With RPA@r2SCAN, we obtain for ordered Sc0.5In0.25Ga0.25N (Pm) a total-energy difference E − E(ordered Amm2) of -15.21 meV atom⁻¹.